Simulation summary

With LAK, we obtain for neutral C on the N site (CN) in HfWCN (P3m1) (36-atom cell) a density of electronic states g(E) within roughly 0.4 eV on either side of the Fermi level of 0.388 states/eV per atom.